HSE06 predicts that Li2Ge4O9 (space group Pca2_1) has a formation energy of -1.83 eV per atom. BEEF-vdW predicts that Mo2Co (space group I4/mcm) (-0.75% uniaxial strain along [110]) has a calculated band gap of 0.00 eV.